First-principles data

baddeleyite (zirconium dioxide), pair made of a missing O atom and a Cl substitutional on O, charge 0, spin 1/2, on the O site with 3 Zr at a mean 2.09 Å and the O site with 3 Zr at a mean 2.09 Å, about C1 symmetry, nucleus: Cl with 4 Zr at 2.42 to 3.11 Å and 2 O at 2.69 to 2.71 Å, part of the defect, 2.42 Å from the atom with the most spin
functional: HSE06
remark: the isotropic part lacks core polarization; in a test radical the isotropic part was over 25% off the all-electron value
a<sub>iso</sub>(³⁵Cl): -2.15 MHz
b(³⁵Cl) (with A∥ = a + 2b): 1.60 MHz

Zn_3 cluster on α-cristobalite SiO<sub>2</sub>(101) functionalized with F at 4.9 per nm², most stable horizontal arrangement
functional: r2SCAN+rVV10
remark: the flat form isn't level
minimum intra-cluster Zn-Zn bond length: 2.72 Å
nearest-neighbour distance to surface F: 3.21 Å
cluster charge by Bader (QTAIM) partitioning: 0.09 e
total Hirshfeld spin moment of the cluster: 0.0 Bohr magnetons
E<sub>adh</sub> (vs. isolated cluster at its as-adsorbed geometry, positive if bound): 0.33 eV

the reaction CH2CF2* → CHCF2* + H* on Ir(100)
functional: optB88-vdW//rev-vdW-DF2
remark: not checked against measurements
reaction energy with each species adsorbed separately: -0.12 eV

clean (100) surface of MgO, C atom (bonded to 2 H, C and Ga; one of 3 alike) of intact adsorbed GaEt3, adsorbed at a surface density of 0.71 × 10¹⁴ per cm²
functional: r2SCAN ΔSCF on r2SCAN+rVV10 geometries
remark: not checked against measurements
core-level C 1s binding-energy shift relative to C bonded to 2 H, C and Ga in gaseous GaEt3: -1.49 eV
initial-state C 1s shift relative to C bonded to 2 H, C and Ga in triethylgallium vapour: -0.49 eV
final-state (screening) part of the C 1s shift (relative to C bonded to 2 H, C and Ga in gaseous GaEt3): -1.00 eV

SiH(NMe2)3 adsorbed on bare bixbyite In2O3(111), undissociated, 0.56 molecules/nm²
functional: r2SCAN+rVV10
remark: at best metastable, as a reacted form is lower in r2SCAN+rVV10
total Bader charge summed over the adsorbate atoms, net of nuclear charge: 0.15 e
shift in the local vacuum level above the surface upon adsorption: -1.12 eV

TiSi<sub>2</sub>(001) (Strukturbericht C54, clean surface), F atom (bonded to Ti of the surface) of reacted SiMe3F (split into C3H9Si (on Si and Ti) and F (on Ti)), adsorbed at a surface density of 0.64 × 10¹⁴ per cm²
functional: PBEsol ΔSCF on r2SCAN+rVV10 geometries
remark: not checked against measurements; the thin slab distorts; the surface is metastable, as it has a lower form; other products may be lower
core-level F 1s binding-energy shift (relative to F bonded to Si in gaseous SiMe3F, after adding the adsorbate-free surface's work function): -4.12 eV

tetragonal (P42/nmc) Hf0.75Zr0.25O2 with Mg on 6.25% of the cation sites and compensating vacancies on 3.12% of the O sites, stress-free, one quasi-random Hf23Zr7Mg2O62 cell
functional: r2SCAN+rVV10
remark: the tetragonal cell is distorted, and is tetragonal only on average
cell volume normalised by the number of cation sites: 33.00 Å3

alpha-aluminum oxide, Ru substitutional on Al, charge +1, spin 1, about C1 symmetry, nucleus: Ru with 6 O at 1.93 to 1.99 Å, part of the defect and with the most spin
functional: r2SCAN on HSE06 geometries
remark: transition-metal guests' couplings missed their lab check; the orbital term is left out, and may be large
one third of the trace of the ¹⁰¹Ru hyperfine tensor: 77.2 MHz
¹⁰¹Ru anisotropic hyperfine constant b (A∥ = a + 2b): -17.9 MHz